Formula; Case; Method; Remark; Result
SiH(CH₃)₃(ads) → Si(CH₃)₃(ads) + H(ads) on Mo(110) at a N(CH₃)₂ precoverage of 4.5 nm⁻²; A = 1.12 nm²; harmonic transition-state theory on r2SCAN+rVV10//rev-vdW-DF2; "the same calculation in rev-vdW-DF2 missed its lab check on clean surfaces' barriers; the layer rearranges into a higher form than its reference, and a lower one may exist; may be too fast, as any rise to the separated fragments isn't counted"; "log10(k_1/s⁻¹), forward step, T = 200 °C -1.7; log10(k_1/s⁻¹), forward step, T = 300 °C 0.4; log10(k_1/s⁻¹), forward step, T = 400 °C 1.9; log10 of the unblocked reaction probability per gas-surface encounter at 300 °C (no blocking by the layer) -12.4"
elementary step Ir(acac)(CO)₂* → Ir(CO)₂* + acac* on Ir(211) predosed with Al to 4.4 per nm²; 1.82 nm² cell, acac: acetylacetonate; harmonic transition-state theory on rev-vdW-DF2; "this method missed its lab check on clean surfaces' barriers; an adsorbed state may be short-lived; no saddle, as the path falls straight to the products; may be too fast, as any rise to the separated fragments isn't counted"; "log10(k_1/s⁻¹), forward step, T = 200 °C 10.9; log10(k_1/s⁻¹), forward step, T = 300 °C 11.0; log10(k_1/s⁻¹), forward step, T = 400 °C 11.0"
the reaction CF3CO* → CF2CO* + F* on Rh(100); -; harmonic transition-state theory on optB88-vdW//rev-vdW-DF2; the same calculation in rev-vdW-DF2 missed its lab check on barriers; "log10(k_1/s⁻¹), forward step, T = 200 °C 1.7; log10(k_1/s⁻¹), forward step, T = 300 °C 3.6; log10(k_1/s⁻¹), forward step, T = 400 °C 5.0; log10 of the reverse rate constant in s⁻¹ at 300 °C, per site at unit coverages 2.8"
reaction Ru(C6H6)(chd)* → Ru(chd)* + C6H6* on Ru(10-15); chd: 1,3-cyclohexadiene; harmonic transition-state theory on optB88-vdW//rev-vdW-DF2; "the same calculation in rev-vdW-DF2 missed its lab check on barriers; an adsorbate's ring lies on the surface, and has nearly left its metal; no saddle, as the path falls straight to the products"; "log10(k_1/s⁻¹), forward step, T = 200 °C 13.0; log10(k_1/s⁻¹), forward step, T = 300 °C 13.1; log10(k_1/s⁻¹), forward step, T = 400 °C 13.1"